We ran r2SCAN+rVV10 with HSE06 band edges on interstitial Mg in rhombohedral Bi2Te3 (R-3m) (with the pure elements as reservoirs) (remark: a lower state may be missing; not checked against measurements) and found that its defect formation energy at mid-gap is -1.11 eV and its favoured charge state with the Fermi energy at the middle of the band gap is 2 e.

We ran HSE06 on zirconium incorporated on the aluminum sublattice (ZrAl) in magnesium aluminate spinel (Fd3̄m) (atoms exchanged with reservoirs of the pure elements) (remark: a hybrid suits this metal reservoir poorly; not checked against measurements) and found that its defect formation energy at mid-gap is 0.24 eV, its favoured charge state with the Fermi energy at the middle of the band gap is 1 e, its defect formation energy ΔHD,q (q = +1, EF = EV) is -3.35 eV, its defect formation energy ΔHD,q (q = 0, EF = EV) is 2.38 eV and its defect formation energy ΔHD,q (q = -1, EF = EV) is 9.07 eV.